Simulation summary

formula & space group & system & experimental value & method & result \\
\hline
Mn2CsP2(101) slab & No. 139 & 7.4 Å thick film & - & PBE & WF 3.62 eV \\
brookite titanium(IV) oxide(010) slab & No. 61 & 9.2 Å thick film & TiO2 (anatase, I41/amd): ionisation energy = 7.3 eV (valence band maximum relative to vacuum) & HSE06 & valence band maximum below the vacuum level 8.97 eV \\
pseudobrookite-type magnesium dititanate(010) slab & - & 9.8 Å thick film & - & PBE & valence band maximum below the vacuum level 7.60 eV \\
β-carborundum & - & - & band gap = 2.36 eV (3C, 300 K) & GW (G0W0 from PBE) & theoretical band gap 2.22 eV \\